Si dangling bond with two Si and one O back bonds near the Si(001)/SiO2 interface (1.2 Å into the Si from interface 1, total charge 0, reaction: Si• + NH3 → Si-NH2 + H) was studied in r²SCAN + harmonic transition-state theory (remark: one path at one site in one model; the bonds that change differ from those named; the released atom ends up bonded, not free; only one step of a longer route, starting from an intermediate; the products have a lower arrangement; only H's modes are counted; no tunnelling; not checked against measurements), where its hydrogen-to-deuterium isotope effect on the backward reaction rate at 125 °C equals 2.1 and its hydrogen-to-deuterium isotope effect on the backward reaction rate at 400 °C equals 1.7. Within r²SCAN + harmonic transition-state theory, a single O vacancy near where Al2O3 meets the As-terminated (001) face of In0.5Ga0.5As (1.8 Å into the amorphous Al2O3 from interface 1, the upper As-terminated (001) face of In0.5Ga0.5As against Al2O3, total charge +2, reaction: H in the O vacancy + H on a nearby anion → the vacancy + H2) (remark: one path at one site in one model; the H2 is bound to the site; only H's modes are counted, with one too many at the saddle; no tunnelling; not checked against measurements) is found to have a hydrogen-to-deuterium isotope effect on the backward reaction rate at 125 °C of 1.3 and a hydrogen-to-deuterium isotope effect on the backward reaction rate at 400 °C of 1.3.